Crystal & System & Theory & Remark & Fermi level above the amorphous ZrO$_{2}$ VBM at which charge states +3 and +2 have equal formation energy [eV] \\
\hline
V_O + F near the interface of a-ZrO$_{2}$ on a-Al$_{2}$O$_{3}$ & 5.2 Å into the amorphous Al2O3 from interface 1 & TASK & one site in one model; one charge is only metastable; the glass itself may hold the carrier; involves a charge at which the stack's own anions bond to each other; the same calculation in HSE06 missed its lab check & -0.14 \\